First-principles data

Q: What does PBE0 give for HfZrGe2O8 [I-4]?
A: The calculated largest gap near E_F is 6.686 eV and the calculated electronic gap between occupied and empty levels is 6.686 eV.

Q: What does rVV10 give for Br_Se in hexagonal MoSeTe [P-6m2, No. 187] (sublattice concentration 1/8) (remark: doubtful: the moment doesn't fit the electron count, so bands are partly filled on this k-mesh)?
A: The calculated largest gap near E_F is 0.256 eV and the calculated electronic gap between occupied and empty levels is 0.000 eV.

Q: What does PBE0@PBE give for orthorhombic Si2P2S [Cmc21, No. 36]?
A: The calculated largest gap near E_F is 2.666 eV and the calculated electronic gap between occupied and empty levels is 2.666 eV.

Q: What does HSE06@PBE give for cubic MgIr2O4 [Fd-3m, No. 227]?
A: The calculated largest gap near E_F is 2.737 eV and the calculated electronic gap between occupied and empty levels is 2.737 eV.